Simulation summary

Co3Ni3Cu4 (P3m1, no. 156), Zn dopant on a Ni site (next to 6 Co and 6 Ni), 16.7% Zn
functional: r2SCAN+rVV10
density of states within about 0.4 eV of the Fermi level: 0.676 states/eV per atom
spin polarisation near the Fermi level: -52.43 %
net spin moment of the cell: 13.27 μB
largest spin moment on one atom: 1.980 μB

Sn5Se7 (C2/m), Bi substituting for Sn (site 3 of 3), 20% Bi
functional: mBEEF
density of states within about 0.4 eV of the Fermi level: 0.294 states/eV per atom

CaF2-type platinum dialuminide, Zn dopant on a Pt site, 1 in 8
functional: HSE06
density of states within about 0.4 eV of the Fermi level: 0.325 states/eV per atom

Ba4SrSn3O12 (Im-3m, no. 229)
functional: HSE06
density of states within about 0.4 eV of the Fermi level: 0.663 states/eV per atom

HfMoSi4 (P4/mmm, no. 123), neutral vacant Mo site, 24-atom cell
functional: r2SCAN
density of states within about 0.4 eV of the Fermi level: 0.345 states/eV per atom

TaCo2Te3 (P21/m, no. 11)
functional: vdW-DF
density of states within about 0.4 eV of the Fermi level: 0.754 states/eV per atom
spin polarisation near the Fermi level: -34.37 %
largest spin moment on one atom: 1.251 μB

Hf6PdGa2 (P-62m, no. 189), neutral Ar interstitial defect, 27-atom cell
functional: r2SCAN
density of states within about 0.4 eV of the Fermi level: 0.693 states/eV per atom

Hf4ZnN2S (P-6m2)
functional: MGGAC
density of states within about 0.4 eV of the Fermi level: 0.285 states/eV per atom